Computed values

orthorhombic GdO3Ti (#62) by r2SCAN+DMFT on the frontier bands at 600 K, paramagnetic → calculated paramagnetic-state energy gap from dynamical mean-field theory applied to the frontier bands 1.8 eV, persistent local magnetic moment (frontier-band DMFT) 1 μ_B
monoclinic O7P2V (#4) by r2SCAN+DMFT on the frontier bands at 600 K, paramagnetic → calculated paramagnetic-state energy gap from dynamical mean-field theory applied to the frontier bands 3.1 eV, persistent local magnetic moment (frontier-band DMFT) 1 μ_B